Calculated properties

SrSn4Se5 in #71 (ε_[010] = -2%, uniaxial) was studied in HSE06, where its calculated smallest direct gap equals 0.449 eV.